ordered Cs0.5Rb0.5Fe2As2 in Cmmm, no. 65, under biaxial strain of -3.6% in the (100) plane by GGA-PBE => net magnetic moment 0.32 μB/atom
Co2PtAl4 in Cm, on the lattice of Co2NiAl4 by r2SCAN+rVV10 => net magnetic moment 0.22 μB/atom
LiMnPO4 in Pnma, +3% uniaxial strain along [001], other dimensions held by r²SCAN (remark: not the ground state) => net magnetic moment 0.71 μB/atom
Y2Ti2O3S3 in P-4m2, no. 115 by GGA-PBE => net magnetic moment 0.10 μB/atom
V3WO8 in Cmmm, no. 65, cell parameters taken from Nb3WO8 by r²SCAN => net magnetic moment 0.42 μB/atom
CoNi2Si in Fm-3m, no. 225 by AM05 => net magnetic moment 0.28 μB/atom
NaMnAs in P4/nmm, no. 129, under biaxial strain of -1.2% in the (110) plane by GGA-PBEsol => net magnetic moment 0.00 μB/atom
RbMnTe2 in I-4m2, no. 119, under biaxial strain of +3% in the (100) plane by GGA-PBE => net magnetic moment 1.00 μB/atom
Mn3Co2Ni in P4/mmm, no. 123 by WC => net magnetic moment 2.13 μB/atom
WVSe4 in P21/c, no. 14, ferromagnetic order by GGA-PBEsol => net magnetic moment 0.20 μB/atom
Mn3PtAs in P-4m2, no. 115 by GGA-PBEsol => net magnetic moment 0.00 μB/atom
Cu3Au-type PtNi3 by GGA-PBE => net magnetic moment 0.60 μB/atom; vs measured: saturation moment per atom 0.38 μB (Cu3Au type (L1_2), ordered, annealed, ordered; extrapolated to 0 K)
FeCo2Pd5 in Pm, no. 6 by GGA-PBEsol => net magnetic moment 1.03 μB/atom
Fe3CoB2 in Fmm2 by r²SCAN => net magnetic moment 1.31 μB/atom
Rb2KNi2F7 in I4/mmm, no. 139 by PBE+U => net magnetic moment 0.00 μB/atom
Li4Cr3NiO8 in R-3m, no. 166 by LDA (remark: not the ground state) => net magnetic moment 0.62 μB/atom